| compound | system | functional | remark | result |
|---|---|---|---|---|
| Ru(0001)-p(2×2)-O (θ = 1/4, hcp sites) | surface Ru atom (bonded to H and 9 Ru; 1.2 Å below the adsorbate-free surface's top heavy atom; one of 2 alike) beside intact adsorbed trisilylamine, adsorption density 0.99 nm⁻² | PBEsol ΔSCF on r2SCAN+rVV10 geometries | its lab check passed, but had no case like this; at best metastable, as a reacted form is lower | binding energy E_b of the ruthenium 3d5/2 level with respect to the Fermi energy after calibration to one experimental line 279.65 eV; ΔBE(Ru 3d5/2) vs. the substrate peak -0.35 eV |
| bare, unpassivated (110) RuAl | surface Ru atom (bonded to H, 6 Al and 4 Ru; level with the adsorbate-free surface's top heavy atom) beside reacted SiMe3(NHSiMe3) (split into C5H16NSi2 (on Ru) and CH3 (on Ru)), adsorption density 1.00 nm⁻² | r2SCAN ΔSCF on r2SCAN+rVV10 geometries | its lab check passed, but had no case like this; its calibration, in a metal, may not carry over; other products may be lower | binding energy E_b of the ruthenium 3d5/2 level with respect to the Fermi energy after calibration to one experimental line 278.52 eV |